Crystal; Symmetry; Method; Decrease in the HSE06 bandgap on including SOC [eV]
AgSbTe; C2/m; HSE06 with spin-orbit coupling; 0.00
ZnAlSbTe; R3m; HSE06 with spin-orbit coupling; 0.09
Bi2Nb3S6; P63/mcm; HSE06 with spin-orbit coupling; 0.00
Bi4GeTe7; P-3m1; HSE06 with spin-orbit coupling; 0.95
Bi3InTe6; R3m; HSE06 with spin-orbit coupling; 0.49
BiThTe; P4/nmm; HSE06 with spin-orbit coupling; 0.00
BiPdS; P213; HSE06 with spin-orbit coupling; 0.00
BiPdTe; P213; HSE06 with spin-orbit coupling; 0.00
Sc3SbTe2; R-3m; HSE06 with spin-orbit coupling; 0.00
CsCl-type cadmium oxide; -; HSE06 with spin-orbit coupling; 0.00
BiCuTe2; P3m1; HSE06 with spin-orbit coupling; 1.04
Li2SrBi2; P4/nmm; HSE06 with spin-orbit coupling; 0.00
Pb4SnSe5; R-3m; HSE06 with spin-orbit coupling; 0.47